First-principles data

crystal; space group; method; mean bond length between the Mg site and its 5 nearest neighbours [Å]
PbMgS2; Cm; rev-vdW-DF2; 2.767
monoclinic MgTi2P2Cl2; #8; GGA-PBEsol; 2.597
monoclinic Mg2Te3O8; #15; GGA-PBEsol; 2.078